Crystal	Case	Functional	Remark	Work function [eV]
WSi2 (tungsten silicide)	(4 3 -1)-oriented surface, C11b structure, unreconstructed step edge on a vicinal of (110), 3rd-lowest-energy termination (PBEsol, μ at the midpoint between the pure-element limits), minimum coordination 5 on W, 1 Si atom per period missing compared with bulk and terraces	r2SCAN+rVV10 on rescaled PBEsol geometries	not checked against measurements	4.08